Simulation summary

Compound  Space group  System  Functional  Remark  Surface energy [J/m2]
Sc5Ru4Au (101) surface  P4/mmm  9.4 Å thin film  PBEsol  -  2.32
Rh4Pt5Zn (101) surface  P4/mmm  8.1 Å thin film  PBEsol  -  2.39
RhPt2Sn4  R-3m  (10-11) surface, 7.2 Å film  HSE06  doubtful: it includes the strain energy of another functional's geometry  0.89
Hf2Zr2Nb3N7 (100) surface  C2/m  9.9 Å thin film  r2SCAN  -  2.12
RhPdBi4 (101) surface  P4/mmm  15.4 Å thin film  r2SCAN  -  0.59
Co3Pd (100) surface  I4/mmm  5.4 Å thin film  MEAM (force field)  -  2.30
Zr2VN2 (001) surface  C2/m  11.0 Å thin film  PBEsol  -  2.64
Ag3Sn (100) surface  I4/mmm  8.4 Å thin film  HSE06  doubtful: it includes the strain energy of another functional's geometry  0.76
LaPd4Sn6  I-42m  (001) surface, 5.0 Å film  MACE-MPA-0 (machine-learned potential)  -  0.64
Ca4PBr5 (010) surface  C2/m  6.2 Å thin film  r2SCAN  -  0.62
Fe2Co3Ni2 (11-20) surface  R3m  4.9 Å thin film  EAM (force field)  -  2.06
Co6Al5Ge (010) surface  Cmmm  6.0 Å thin film  PET-OMat-S (machine-learned potential)  -  1.89